DFT results

With PBEsol, we obtain for the Sr-Tl-Pb compound SrTlPb₂ (space group P4/mmm) (wavelength: 532, thickness: 10) a chroma of 1, an integrated solar absorptance A_sol of an optically flat surface of 21 %, a luminous transmittance in daylight (10 nm film) of 24 %, a hyperbolic window width ΔE of 0.00 eV and a reflectance difference between polarizations at 532 nm of 4 points.